First-principles data

| compound | space group | system | functional | ionization potential [eV] | observed |
|---|---|---|---|---|---|
| copper(I) iodide | P3m1 | isolated sheet, 3-layer slab | PBEsol+D3(BJ) | 4.75 | CuI (F-43m): ionisation energy = 5.2 eV |